## aminated monoclinic HfO<sub>2</sub>(001) slab with 3.8 NH<sub>2</sub> and 3.8 OH per nm², both in bridge sites, intact adsorbed PH3, θ = 0.95 nm⁻²
r2SCAN on r2SCAN+rVV10 geometries results
remark: the surface is metastable, as it has a lower form
change in the vacuum energy level from the adsorbate-free to the adsorbate-covered surface: -0.37 eV

## initially bare Ir(100), after adsorbing 10.2 Cl per nm², 1.18 nm² cell
r2SCAN+rVV10 results
remark: this method missed its lab check on level shifts
surface work function: 5.81 eV
Φ(modified) − Φ(unmodified): 0.08 eV

## Si–C bond scission in Si(OH)<sub>3</sub>-CH<sub>3</sub>, a molecular model of low-k organosilicate glass, via acidic hydrolysis with H<sub>3</sub>O⁺ in water, 1 further explicit water, etchant at 1 mol/L, an alternative to the lowest path found, direct path with no adduct
ωB97M-V/SMD//B3LYP-D4 results
remark: this method missed its lab check; with so few waters the barrier may be far off
effective activation Gibbs energy at 25 °C (maximum rise above the lowest preceding minimum, reactants included): 165.4 kJ/mol

## gaseous NiCl2(tmeda)⁺, cation of: dichloro(tetramethylethylenediamine)nickel
ωB97M-V//ωB97X-D3(BJ) results
remark: a ground state's spin is unsure
GS spin multiplicity: 4

## thermal ALD of ZrAl3 on Al-terminated D023-ZrAl3(110) from ZrI4, then Al(CH3CH(CH2)CH3)3, doses: 10 Pa for 2 s then 100 Pa for 10 s, with 5 s purges
a mean-field microkinetic model on RPBE//rev-vdW-DF2 (worse than guessing on published processes) results
remark: this model missed its lab check; no growth of ZrAl3; that may be false, as this functional puts deposition too far uphill
net growth per cycle (GPC) of Al at 100 °C: 0.015 atoms/nm²
net growth per cycle (GPC) of Zr at 100 °C: 0.018 atoms/nm²

## Ta-doped Zn<sub>2</sub>SnO<sub>4</sub> (P<sub>4122</sub>), 12.5% Ta_Zn, 3.1×10²¹ cm⁻³, charge-neutral periodic doping, site bonded to 6 oxygen atoms, cell fixed to the undoped r2SCAN lattice, dopant site symmetry 1, no spin-orbit interaction
LAK on r2SCAN geometries results
remark: not checked against measurements; its carriers are neither clearly free nor bound; the conduction band edge is ill-defined
shift ΔE of the lowest CBM-derived majority-spin level upon doping: -1.135 eV
majority-spin spectral weight of the lowest CBM sublevel: 48 %
dopant-induced energy shift of the second-lowest level arising from conduction-band-edge splitting in the majority-spin channel: 0.674 eV
w<sub>2</sub> of the split conduction band minimum (majority spin): 11 %
third-lowest conduction band edge sublevel shift on doping (majority spin): 0.931 eV
w<sub>3</sub> of the split conduction band minimum (majority spin): 32 %

## bare rutile GeO2(110), ordered monolayer of the amine C4H11N (R-NH2 → RNH2*, R = butyl), 4.2 molecules per nm², 3 per cell
r2SCAN+rVV10 on rev-vdW-DF2 geometries results
remark: not checked against measurements; sensitive to the slab's thickness; not every molecule is bonded to the surface
SAM formation energy per molecule vs the unfunctionalized surface and gas-phase precursor (negative if exothermic): -1.81 eV

## the aqueous equilibrium [Al(C2H4NO2)(H2O)4]²⁺ ⇌ [Al(C2H4NO2)(OH)(H2O)3]⁺ + H⁺, ligand, in any protonation state: glycinate
PBE0-D3(BJ)/SMD//B3LYP-D4 with no outer waters and a literature proton hydration energy results
remark: the same calculation in ωB97M-V/SMD missed its lab check; the method's mean absolute error on like measurements is 4.1 log units
acid dissociation exponent at 25 °C: 1.2